Simulation summary

1. Ta<sub>2</sub>VO<sub>6</sub> in P4<sub>2</sub>/mnm, Co dopant on a Ta site, 1 in every 8 substituted: GGA-PBEsol (remark: not the ground state) total spin magnetic moment of the cell 10 Bohr magnetons, maximum site-projected spin moment 1.670 Bohr magnetons